Simulation summary

ScGaN2 in Pmm2, no. 25 / r2SCAN / theoretical smallest direct gap: 1.669 eV
Cu2SnSiO6 in Pmm2, no. 25, shear strain of +1.5% between the [100] and [010] directions / PBEsol (remark: not the ground state; doubtful: it relaxed to a cell whose proportions differ from the given one's by over 8%; without LO-TO splitting) / highest zone-center phonon: 891 cm⁻¹
LaYCuZn in P4mm / N12 / density of states within about 0.2 eV of the Fermi level: 0.987 states/eV per atom / mean Fermi velocity: 2.929 10⁵ m/s / shear modulus (Hill average): 27.65 GPa / Young's modulus (Hill average): 71.68 GPa / elastic constant C11: 83.12 GPa / elastic constant C12: 44.57 GPa
BaSr2CaSe4 in Cmmm, +1.5% biaxial strain in the (010) plane / PBEsol / lowest optical phonon at the zone centre (negative if imaginary): 62.44 cm⁻¹ / mean electronic relative permittivity: 5.521 / long-wavelength refractive index (mean over directions): 2.350
NaLiAgP in F-43m / TASK / hole mass (harmonic mean over directions): 0.237 m_e
GeSnS3Te in P3m1, no. 156, -1.5% (0001) biaxial strain / LDA (remark: without LO-TO splitting) / highest zone-center phonon: 354 cm⁻¹
kesterite CZGS, -1.5% (110) biaxial strain / MACE-MPA-0+D3(BJ) (machine-learned potential) (remark: without LO-TO splitting) / highest zone-center phonon: 371 cm⁻¹
Cu2InAlSe4 in I-4, no. 82, +1.5% biaxial strain in (001), no Poisson relaxation / PBEsol / lowest optical phonon at the zone centre (negative if imaginary): 60.32 cm⁻¹
CsZnAs in C2/m, at 4 GPa / MS0 / volume: 28.7 Å³ per atom
CdIn2HfO6 in R3 / rMS-RPBEl / hole mass (harmonic mean over directions): 1.522 m_e
Be2Zn3Se4Te in R3m, no. 160, -3% (11-20) biaxial strain / HSE06 / lowest optical phonon at the zone centre (negative if imaginary): 39.46 cm⁻¹
TiNi2Al3 in P-3m1, no. 164, lattice fixed to that of CoNi2Al3 / HSE06 / theoretical band gap: 0.00 eV
TaMo4 in I4/m, no. 87, +3.6% biaxial strain in (001), no Poisson relaxation / PBEsol / density of states within about 0.2 eV of the Fermi level: 0.519 states/eV per atom / energy relative to the unstrained cell: 73.91 meV/atom / mean in-plane stress, positive in tension: 19.16 GPa
MoSiN2 in P3m1, no. 156 / PBEsol / lowest optical phonon at the zone centre (negative if imaginary): 193.3 cm⁻¹
Ti2Co2Al in Immm, no. 71 / r2SCAN / volume: 13.6 Å³ per atom
C2V3Mo in P-3m1, no. 164 / RPA@r2SCAN / energy of mixing from CV2 and CMo2 in the P-3m1 structure: -17.30 meV/atom